Task: estimate the r²SCAN, harmonic result for BeCu2GeSe4 [I-4].
Answer: r2SCAN frequency of the lowest optical mode at Γ (negative values denote imaginary frequencies) 69 1/cm, r2SCAN maximum zone-center phonon frequency without the nonanalytic correction 468 1/cm, lowest wavenumber of the cell-doubling phonons calculated with r2SCAN (negative if imaginary) 59 1/cm, r2SCAN most negative phonon frequency (0 if no imaginary modes) 0 1/cm, highest r2SCAN phonon frequency 485 1/cm and avg. phonon freq. (DFT, r2SCAN) 192 1/cm